DFT results

crystal; symmetry; theory; calculated band gap E_g [eV]
B3BiAsSb; P3m1; HSE06; 1.06